[ωB97M-V/SMD//B3LYP-D4] aq. Cl2 oxidation of Ga(OH)2(H2O)-PH2 (Ga-P bond, GaP cluster model), 3 further explicit waters, etchant at 1 mol/L, multistep oxidation (remark: this method missed its lab check; includes the metal's uptake of water; the metal may hold too few waters): Gibbs energy of the intermediate relative to the separated reactants (with the bond whole and no new group other than water on the metal after the oxidant has split, 25 °C) = -227.8 kJ/mol